Computed values

| Crystal | Symmetry | Method | Result |
|---|---|---|---|
| CaN6 | Fddd, no. 70 | GW (G0W0 from r²SCAN) | theoretical bandgap 6.69 eV |
| AsGaO6Zn2 | C2/c, no. 15 | DFT (r2SCAN) | electric field gradient (EFG) Vzz at zinc nuclei -2.25 ×10²¹ V/m²; asymmetry parameter η of the Zn EFG tensor 0.48; magnitude of e²qQ/h at the Zn site 6.63 MHz; highest-frequency Zn NQR line 1.91 MHz; electric field gradient (EFG) Vzz at gallium nuclei 6.02 ×10²¹ V/m²; asymmetry parameter η of the Ga EFG tensor 0.03 |
| La3N | P6_3/mcm, no. 193 | r²SCAN+rVV10 | net magnetic moment μ 0.48 μ_B/atom |
| InLa3Rh | C2/m, no. 12 | DFT (r2SCAN) | dNN(La–Rh) 2.79 angstrom; In–In nearest-neighbor distance 3.25 angstrom |